compound	symmetry	system	method	remark	result
ZrWC2	P-6m2	-2% biaxial strain in the (0001) plane	PET-OMat-S (machine-learned potential)	-	E_strain 15.56 meV/atom; avg. in-plane stress (+ = tension) -10.90 GPa
Mo₃Re₇	#156	-	SevenNet-l3i5 (machine-learned potential)	without LO-TO splitting	highest optical phonon frequency at Γ 211 cm⁻¹
Sr2OsGeO6	Fm-3m	-	revPBE	-	DOS near EF (about ±0.2 eV) 0.391 states/eV per atom; spin polarization near the Fermi level -78.89 %; maximum local spin moment 1.446 μ_B
ZnV₂Se₄	#227	-	MACE-MPA-0 (machine-learned potential)	without LO-TO splitting	highest optical phonon frequency at Γ 235 cm⁻¹